Computed values

When Rb2Cd2OSe2 (P-1) is calculated with HSE06 hybrid DFT, the length of lattice vector a is 13.30 angstrom, the b-axis length is 4.309 angstrom, the lattice parameter c is 7.936 angstrom, the theoretical density is 4.870 g/cm3, the average distance from each atom to its closest neighbor is 2.533 angstrom and the average distance from Rb to its 2 nearest neighbors is 2.992 angstrom.
When the Pd_Rh defect in RhSn₂ (I4/mcm) (1 out of 8) is calculated with r2SCAN meta-GGA, the length of lattice vector a is 6.444 angstrom, the lattice parameter c is 5.734 angstrom, the mean dopant-site bond length (CN = 10) is 2.847 angstrom and the change in cell volume per atom is 0.734 %.
When SrMgPdSi₂ (I4̄m2) is calculated with r2SCAN meta-GGA, the length of lattice vector a is 4.274 angstrom and the lattice parameter c is 10.83 angstrom.
When Ni substituting for V in MgVO3 (Cmcm) (25% Ni) is calculated with r2SCAN meta-GGA, the length of lattice vector a is 5.251 angstrom, the b-axis length is 10.09 angstrom, the lattice parameter c is 5.229 angstrom, the average distance from the dopant atom to the nearest neighboring atom is 1.732 angstrom and the change in cell volume per atom is -0.143 %.